Calculated properties

a-InGaZnO4, Zn atom (neighbours O at 2.03, 2.04, 2.07 and 2.22 Å; H at 1.71 Å; nearest metal Zn at 3.08 Å; 1.71 Å from the defect) at interstitial H (charge -1; as H on metal; nearest metals Zn at 1.7 Å, In at 1.9 Å, Zn at 2.6 Å, Zn at 3.4 Å and Ga at 3.4 Å); LAK ΔSCF on r2SCAN geometries (remark: not checked against measurements; a learned potential made the glass; usually not the lowest form at this charge; without the cell's charged background, about 0.2 eV higher per unit of positive charge); XPS chemical shift ΔE_b of the Zn 2p level relative to its mean in the defect-free film 0.01 eV